substitutional In impurity at a lattice site 5.2 Å beneath the (111) surface of Mo by BEEF-vdW on rescaled rev-vdW-DF2 geometries (remark: the same calculation in rev-vdW-DF2 missed its lab check on pure metals) -> formation energy of substitutional In at the Mo site relative to InH$_{3}$(g) − 3/2 H$_{2}$(g) and Mo(s) -0.49 eV